DFT results

1. the second intermediate in the aqueous cleavage of the Si-N bond of Si(OH)3-NHSiH3 (a cluster model of silicon nitride) by HF2⁻, 3 further explicit waters, etchant at 1 mol/L, associative path; at this point: adduct: B3LYP-D4/C-PCM Si-N distance (bond to the leaving group) 1.991 Å, Si-F distance (new bond) 1.707 Å, angle between the new bond and the bond to the leaving group 175 degrees
2. initial intermediate in aqueous-phase Si–N bond breaking by HF2⁻ in the Si(NH2)3–N(CH3)SiH3 cluster model of SiCN, 3 further explicit waters, etchant at 1 mol/L, associative path; at this point: adduct: B3LYP-D4/C-PCM Si-N distance (bond to the leaving group) 1.753 Å, Si-F distance (new bond) 1.740 Å, angle between the new bond and the bond to the leaving group 90 degrees
3. fourth transition state in the aqueous cleavage of the Si-N bond of Si(NH2)2(OH)-NHSiH3 (a cluster model of silicon nitride) by HF2⁻ with NH4⁺, 3 further explicit waters, etchant at 1 mol/L, its parts already together, associative path; at this point: H transfer: B3LYP-D4/C-PCM Si-N distance (bond to the leaving group) 1.890 Å, magnitude of the imaginary frequency 770 cm-1
4. second transition state in the aqueous cleavage of the Si-N bond of SiCl(OH)2-NHSiH3 (a cluster model of nitride with leftover Cl) by acid hydrolysis with H3O⁺, 3 further explicit waters, etchant at 1 mol/L, associative path; at this point: H transfer: B3LYP-D4/C-PCM Si-N distance (bond to the leaving group) 1.987 Å, magnitude of the imaginary frequency 491 cm-1
5. the fourth transition state in the aqueous cleavage of the Si-N bond of Si(OH)3-NH2 (a cluster model of silicon nitride) by OH⁻ with N(CH3)4⁺, 3 further explicit waters, etchant at 1 mol/L, its parts already together, associative path; at this point: Si-N breaks: B3LYP-D4/C-PCM Si-N distance (bond to the leaving group) 2.450 Å, magnitude of the imaginary frequency 177 cm-1
6. second transition state in the aqueous cleavage of the Si-N bond of Si(NH2)3-NHSiH3 (a cluster model of silicon nitride) by HF2⁻ with NH4⁺, 3 further explicit waters, etchant at 1 mol/L, its parts already together, associative path; at this point: H transfer: B3LYP-D4/C-PCM Si-N distance (bond to the leaving group) 1.818 Å, magnitude of the imaginary frequency 1015 cm-1
7. first intermediate along the reaction coordinate for breaking the Si-N bond of Si(NH2)2(OH)-NH2 (a cluster representing silicon nitride) with HF2⁻ in aqueous medium, 3 further explicit waters, etchant at 1 mol/L, associative path; at this point: adduct: B3LYP-D4/C-PCM Si-N distance (bond to the leaving group) 1.748 Å, Si-F distance (new bond) 1.724 Å, angle between the new bond and the bond to the leaving group 92 degrees
8. second transition state in the aqueous cleavage of the Si-N bond of SiH2(NH2)-NHSiH3 (a cluster model of hydrogen-rich nitride or polysilazane) by HF, 3 further explicit waters, etchant at 1 mol/L, associative path; at this point: Si-O forms and 2 H transfers: B3LYP-D4/C-PCM Si-N distance (bond to the leaving group) 1.912 Å, magnitude of the imaginary frequency 1077 cm-1, Si-O distance (forming bond) 2.069 Å, angle between the forming bond and the bond to the leaving group 90 degrees
9. first intermediate in the aqueous cleavage of the Si-N bond of SiH(NH2)2-NHSiH3 (a cluster model of hydrogen-rich nitride or polysilazane) by water (helped by H3PO4), 3 further explicit waters, etchant at 1 mol/L, associative path; at this point: adduct: B3LYP-D4/C-PCM Si-N distance (bond to the leaving group) 1.731 Å, Si-O distance (new bond) 1.814 Å, angle between the new bond and the bond to the leaving group 90 degrees
10. the third transition state in the aqueous cleavage of the Si-N bond of Si(NHSiH3)2(NH2)-NH2 (a cluster model of silicon nitride) by acid hydrolysis with H3O⁺, 3 further explicit waters, etchant at 1 mol/L, associative path; at this point: 2 H transfers: B3LYP-D4/C-PCM Si-N distance (bond to the leaving group) 1.770 Å, magnitude of the imaginary frequency 98 cm-1
11. the intermediate in the aqueous cleavage of the Si-N bond of Si(OH)3-NHBH2 (a cluster model of SiBN) by OH⁻, 3 further explicit waters, etchant at 1 mol/L, associative path; at this point: adduct: B3LYP-D4/C-PCM Si-N distance (bond to the leaving group) 1.866 Å
12. the second transition state in the aqueous cleavage of the Si-N bond of Si(NH2)2F-NHSiH3 (a cluster model of silicon nitride) by F⁻, 6 further explicit waters, etchant at 1 mol/L, associative path; at this point: 2 H transfers: B3LYP-D4/C-PCM Si-N distance (bond to the leaving group) 1.769 Å, magnitude of the imaginary frequency 634 cm-1